| Compound | Symmetry | Case | Theory | Result | expt. |
|---|---|---|---|---|---|
| VHfMoC₃ | P3̄m1, No. 164 | - | r2SCAN meta-GGA | theoretical density 9.515 g/cm3; average nearest-neighbor distance 2.165 Å; unit cell dimension a 3.100 Å; cell length c 15.16 Å; average distance from the Mo site to its 6 nearest neighbors 2.188 Å | - |
| Zr₂TaRu₆Al₃ | Cmmm, No. 65 | - | r2SCAN meta-GGA | theoretical density 9.648 g/cm3; average nearest-neighbor distance 2.657 Å; unit cell dimension a 4.433 Å; b 13.29 Å; cell length c 6.138 Å; avg. 1NN shell distance (Al site) 2.808 Å | - |
| Sr₃N₂ | P3̄m1, No. 164 | - | r2SCAN meta-GGA | theoretical density 3.819 g/cm3; average nearest-neighbor distance 2.560 Å; unit cell dimension a 3.898 Å; cell length c 9.615 Å; avg. 1NN shell distance (Sr site) 2.657 Å | - |
| ScAuGe | F4̄3m, No. 216 | - | r2SCAN meta-GGA | theoretical density 8.605 g/cm3; average nearest-neighbor distance 2.701 Å; unit cell dimension a 6.239 Å; average distance from the Ge site to its 4 nearest neighbors 2.701 Å | - |
| La6Al3ZnCd2 | Cmmm | - | r2SCAN meta-GGA | theoretical density 5.864 g/cm3; average nearest-neighbor distance 3.290 Å; unit cell dimension a 5.358 Å; b 16.08 Å; cell length c 7.919 Å; avg. distance from Cd to its 14 NNs 3.578 Å | - |
| B2 KH | - | under biaxial strain of -1.2% in the (001) plane | r2SCAN meta-GGA | theoretical density 1.792 g/cm3; average nearest-neighbor distance 2.890 Å; minimum first-shell coordination distance d_min of H 2.890 Å; longest H–neighbour distance in the first coordination sphere 2.890 Å; relative change in the (001) interplanar spacing -0.141 % | unstrained KH (Fm-3m): density = 1.43 g/cm³ (298 K) |
| Ga₅Al₃N₇As | P3m1, No. 156 | - | r2SCAN meta-GGA | theoretical density 5.137 g/cm3; average nearest-neighbor distance 1.953 Å; unit cell dimension a 3.220 Å; cell length c 21.68 Å; average distance from the As site to its 4 nearest neighbors 2.377 Å | - |
| IrSe₂ | P4₂/mnm, No. 136 | - | r2SCAN meta-GGA | theoretical density 9.342 g/cm3; average nearest-neighbor distance 2.459 Å; unit cell dimension a 5.652 Å; cell length c 3.897 Å; average distance from the Se site to its 3 nearest neighbors 2.474 Å | - |
| Sb₃GaN₄ | P3m1, No. 156 | - | r2SCAN meta-GGA | theoretical density 6.572 g/cm3; average nearest-neighbor distance 2.090 Å; unit cell dimension a 3.448 Å; cell length c 12.05 Å; average distance from the Sb site to its 4 nearest neighbors 2.384 Å | - |
| CsGaS₂ | C2, No. 5 | - | r2SCAN meta-GGA | theoretical density 3.147 g/cm3; average nearest-neighbor distance 2.599 Å; unit cell dimension a 12.70 Å; b 7.407 Å; cell length c 5.995 Å; conventional unit-cell parameter β 93.43 deg | - |
| Ta2O5 | C2/m | at 12 GPa | r2SCAN meta-GGA | theoretical density 8.231 g/cm3; average nearest-neighbor distance 1.894 Å; minimum first-shell coordination distance d_min of O 1.875 Å; longest O–neighbour distance in the first coordination sphere 2.023 Å; (V − V0)/V0 -27.29 % | Ta2O5 (rhombic) at ambient pressure: density = 8.2 g/cm³ |
| FePtF₆ | R3̄, No. 148 | - | r2SCAN meta-GGA | theoretical density 5.933 g/cm3; cell length c 13.90 Å | - |